## homogeneous gas reaction in which MoF₆ and SiH₂I₂ swap ligands to yield MoF₅I and SiH₂FI
ωB97M-V//ωB97X-D3(BJ) results
κ_Eckart (highest TS, 100 °C): 1
κ_Eckart (highest TS, 200 °C): 1
κ_Eckart (highest TS, 300 °C): 1
κ_Eckart (highest TS, 400 °C): 1

## gas-phase reaction Si(CH3)2(N(CH3)2)2 + Si(NH2)4 → Si(CH3)2(NH2)(N(CH3)2) + Si(NH2)3(N(CH3)2), second reactant: a molecular model of an amino group; surface modeled: silicon nitride
ωB97M-V//ωB97X-D3(BJ) results
κ_Eckart (highest TS, 100 °C): 1
κ_Eckart (highest TS, 200 °C): 1
κ_Eckart (highest TS, 300 °C): 1
κ_Eckart (highest TS, 400 °C): 1

## the gas-phase abstraction HfF4 + SiH3 → HfF3 + SiH3F
ωB97M-V//ωB97X-D3(BJ) results
κ_Eckart (highest TS, 100 °C): 1
κ_Eckart (highest TS, 200 °C): 1
κ_Eckart (highest TS, 300 °C): 1
κ_Eckart (highest TS, 400 °C): 1

## gas-phase reaction HCl + Si(OSiH3)3 → H + SiCl(OSiH3)3, second reactant: a molecular model of an E′ centre, which is a threefold Si with an unpaired electron; surface modeled: silica
ωB97M-V//ωB97X-D3(BJ) results
κ_Eckart (highest TS, 100 °C): 1.1
κ_Eckart (highest TS, 200 °C): 1.1
κ_Eckart (highest TS, 300 °C): 1
κ_Eckart (highest TS, 400 °C): 1